Q: What does r²SCAN on r²SCAN+rVV10 geometries give for a surface Ru atom (bonded to 9 Ru, and to Cl of the adsorbate; level with the adsorbate-free surface's top heavy atom; one of 6 alike) beside reacted InCl3 (split into ClIn (on Ru) and 2 × Cl (on Ru)) on clean (0001) surface of ruthenium (adsorbed at an areal density of 0.99/nm²) (remark: other products may be lower)?
A: The Ru Bader charge (ground state) is 0.08 e, the QTAIM charge of Ru in the presence of the core hole, including the hole's charge is -0.20 e and the initial-state Ru 3d5/2 CLS range over like atoms (max − min) is 0.06 eV.